Calculated properties

Task: estimate the r²SCAN+rVV10 result for AgZnPSe4 (space group I-4, no. 82).
Answer: bulk modulus 36 GPa